formula & space group & system & functional & remark & ⁹⁵Mo Fermi contact coupling [MHz] & anisotropic ⁹⁵Mo hyperfine constant b (A∥ = a + 2b) [MHz] \\
\hline
3C-SiC & F$\bar{4}$3m & molybdenum dopant on a silicon site, 3C polytype, charge +1, spin 1/2, about D2d symmetry, nucleus: Mo with 4 C at 1.98 Å, part of the defect and with the most spin & PBEsol on HSE06 geometries & transition-metal guests' couplings missed their lab check; the orbital term is left out, and may be large & 37.5 & 25.7 \\